DFT results

* BaAg2SnS2Se2 [C2, #5], +2% biaxial strain in the (001) plane, other dimensions held: PET-OMat-S+D3(BJ) (machine-learned potential) energy relative to the unstrained cell 5.022 meV/atom, mean in-plane stress, positive in tension 1.449 GPa
* LiAuH2 [R-3m, #166], -3% uniaxial strain along [11-20]: PBEsol energy relative to the unstrained cell 1.712 meV/atom, uniaxial stress, positive in tension -1.615 GPa
* Sb3AlNAs3 [Cm, #8], +3% biaxial strain in the (001) plane: r²SCAN (remark: doubtful: it relaxed to a cell whose proportions differ from the given one's by over 8%) energy relative to the unstrained cell 8.254 meV/atom, mean in-plane stress, positive in tension 1.552 GPa
* In5GaAs3PSb2 [P1], -1.2% biaxial strain in the (010) plane: r²SCAN+D3(BJ)-ATM energy relative to the unstrained cell 2.160 meV/atom, mean in-plane stress, positive in tension -1.015 GPa
* SrZn2O3 [Immm, #71], -3% biaxial strain in the (001) plane: MS1 energy relative to the unstrained cell 12.74 meV/atom, mean in-plane stress, positive in tension -5.916 GPa
* ordered Zr0.5Ti0.5PtSi [P-4m2, #115], -3% biaxial strain in the (001) plane: LDA energy relative to the unstrained cell 23.50 meV/atom, mean in-plane stress, positive in tension -7.157 GPa
* B1 sodium fluoride, +1.5% biaxial strain in the (111) plane: PBEsol+D3 energy relative to the unstrained cell 1.506 meV/atom, mean in-plane stress, positive in tension 1.286 GPa
* Cd2Zn2S3Se [Cmm2], +2.4% uniaxial strain along [010]: PBEsol energy relative to the unstrained cell 2.579 meV/atom, uniaxial stress, positive in tension 1.521 GPa
* Cu2ZrP2 [P-3m1, #164], +4.5% uniaxial strain along [0001], other dimensions held: PET-OMat-S (machine-learned potential) energy relative to the unstrained cell 17.61 meV/atom, uniaxial stress, positive in tension 7.802 GPa
* Al2NP [Pmn2_1, #31], +2% biaxial strain in the (001) plane: PBEsol energy relative to the unstrained cell 9.799 meV/atom, mean in-plane stress, positive in tension 5.275 GPa
* AlBN2 [R3m], +1.6% uniaxial strain along [0001], other dimensions held: r²SCAN energy relative to the unstrained cell 4.298 meV/atom, uniaxial stress, positive in tension 10.85 GPa
* calcium wolframate (CaWO4) [I4_1/a, #88], +3% uniaxial strain along [001], other dimensions held: PBEsol energy relative to the unstrained cell 4.293 meV/atom, uniaxial stress, positive in tension 3.437 GPa
* Mg2Cd2Hg2TeS5 [C2, #5], +3% uniaxial strain along [010], other dimensions held: r²SCAN energy relative to the unstrained cell 4.548 meV/atom, uniaxial stress, positive in tension 1.841 GPa
* Zn3PI3 [Pm, #6], -3.6% uniaxial strain along [100]: PBEsol energy relative to the unstrained cell 7.490 meV/atom, uniaxial stress, positive in tension -2.333 GPa
* barium orthovanadate (Ba3V2O8) [R-3m, #166], -0.5% biaxial strain in the (0001) plane: TM energy relative to the unstrained cell 0.343 meV/atom, mean in-plane stress, positive in tension -0.570 GPa
* NaBC [P6_3/mmc, #194], +1.5% biaxial strain in the (0001) plane: PET-OMat-S (machine-learned potential) energy relative to the unstrained cell 7.038 meV/atom, mean in-plane stress, positive in tension 7.569 GPa